Calculated properties

CaMnF5 (C2/c), (10-2) surface, ending in F over CaMnF3, from the bulk band edges by DFT-HSE06 -> E_vac − E_CBM 3.97 eV
GeSb4S7 (P21/m, No. 11), (101)-oriented surface, half a layer of S termination above half a layer of S and SbS, from the bulk band edges by DFT-HSE06 -> E_vac − E_CBM 4.34 eV
PtZnMgO4 (Imma, No. 74), (001)-oriented surface, Zn termination above 2 O, from the bulk band edges by DFT-r2SCAN -> E_vac − E_CBM 3.41 eV
C3H4KN3OS3 (P-1, No. 2), (101)-oriented surface, NS3 termination above C3H3N, from the bulk band edges by DFT-HSE06 -> E_vac − E_CBM 3.18 eV
Li2Na2B2O5 (Cmcm, No. 63), (001)-oriented surface, half a layer of NaO termination above B, from the bulk band edges by DFT-HSE06 -> E_vac − E_CBM -0.62 eV
Ga4Ba3O9 (P-1, No. 2), (010)-oriented surface, O termination above 2 Ga, from the bulk band edges by DFT-HSE06 -> E_vac − E_CBM 2.11 eV
CaSiP2 (P41212, No. 92), (102)-oriented surface, P termination above 3 Ca (out of Ca3Si), CaSi (out of Ca3Si) and P, from the bulk band edges by DFT-HSE06 -> E_vac − E_CBM 3.27 eV
GeS2 (I-42d), (001) surface, ending in half a plane of Ge over 2 S, from the bulk band edges by DFT-r2SCAN -> E_vac − E_CBM 3.88 eV
WVO4 (I41md, No. 109), (100)-oriented surface, O termination above VWO2, from the bulk band edges by DFT-HSE06 -> E_vac − E_CBM 4.42 eV
NaGe3P3 (Pmc21, No. 26), (011)-oriented surface, Na termination above P, from the bulk band edges by DFT-r2SCAN -> E_vac − E_CBM 3.22 eV
ZrBaO3 (I4/mcm, No. 140), (001)-oriented surface, ZrO2 termination above BaO, from the bulk band edges by DFT-HSE06 -> E_vac − E_CBM 1.60 eV
PtErSb (F-43m, No. 216), (311)-oriented surface, Pt termination above Sb, from the bulk band edges by DFT-HSE06 (remark: 4f levels left out) -> E_vac − E_CBM 3.78 eV
BiCuF6 (R-3), (01-12) surface, ending in F over 2 F, from the bulk band edges by DFT-HSE06 -> E_vac − E_CBM 6.87 eV
Sr2BaO3 (P-3m1, No. 164), (10-12)-oriented surface, Sr2BaO3 termination above Sr2BaO3, from the bulk band edges by DFT-HSE06 -> E_vac − E_CBM 0.28 eV
BaIr2Si9 (C2/c), (001) surface, ending in Si over 2 Si, from the bulk band edges by DFT-HSE06 -> E_vac − E_CBM 3.90 eV
BaBi2S4 (Cmcm), (001) surface, ending in S over Bi, from the bulk band edges by DFT-HSE06 -> E_vac − E_CBM 4.49 eV